Compound	Symmetry	Theory	Remark	Formation energy per atom [eV atom⁻¹]
Ti2Ni3PdSi2Ge2	C2	MS-PBEl	doubtful: it includes the strain energy of another functional's geometry	-0.5
Ta3Pd2	#139	PET-MAD-S 1.6 (machine-learned potential)	-	-0.3
MnFe3Co3	Fmm2	r²SCAN	doubtful	-0.1
Pd2Se3	#60	HSE06	doubtful: it includes the strain energy of another functional's geometry	-0.3